At the r2SCAN level, monoclinic Rb2CaCeO4 (P2/m) shows a distance to the next valence band of 0.30 eV.
According to r2SCAN, Cu5Zn8 (I-43m) has a unscreened plasma energy of free electrons of 6.07 eV, a lowest plasmon of 13.66 eV, a plasmonic quality −ε1/ε2 at 633 nm of 0.68, a sunlight absorbed by an opaque piece of 30 %, a daylight through a 10 nm film of 17 % and a mean interband ε2 from 800 to 2500 nm of 39.